Simulation summary

| Compound | Space group | System | Functional | Result |
|---|---|---|---|---|
| Y₂PdAg | P4/mmm, #123 | - | DFT-PBEsol | frequency of the lowest Γ-point optical mode (negative values denote imaginary frequencies) 83.39 1/cm; basal-plane resistivity due to electron-phonon scattering at 300 K 19.08 μΩ·cm; ρph(300 K) along c 20.29 μΩ·cm; λep 0.511; average distance an electron travels between collisions at 300 K 5.131 nm |
| CuZnBi | F-43m, #216 | keeping the CuSnBi lattice | DFT-PBEsol | frequency of the lowest Γ-point optical mode (negative values denote imaginary frequencies) 33.01 1/cm |